## a single Pt adatom on Si(111), with one H on each top Si atom
r2SCAN+rVV10 results
distance to the nearest Si atom (at the easiest hop's saddle): 2.24 Å
height above the clean surface's outermost atom (at the easiest hop's saddle): -0.69 Å
magnitude of its Hirshfeld spin moment (at the easiest hop's saddle): 0.00 μB